First-principles data

- ferroelectric rubidium dihydrogen phosphate: r2SCAN centroid of the Rb-projected phonon DOS 79 cm⁻¹, centroid of the H-projected phonon DOS 1547 cm⁻¹, centroid of the P-projected phonon DOS 623 cm⁻¹, centroid of the O-projected phonon DOS 493 cm⁻¹
- KSnSb (potassium tin antimonide) (space group No. 186): r²SCAN + SOC (remark: The undoped crystal's own electrons and holes change the coefficient by 10 μV/K or more up to 10¹⁸ per cm³ at 600 K and up to 10¹⁹ at 900 K, and the second set's often at heavier doping and lower temperature too. Those values, of which some even have their sign reversed, hang on the gap, and on giving electrons and holes the same relaxation time. r2SCAN usually makes a gap too narrow. HSE06 gives these bands a gap of 0.64 eV) intrinsic S at 300 K -110 μV/K, intrinsic S at 600 K -132 μV/K, intrinsic S at 900 K -132 μV/K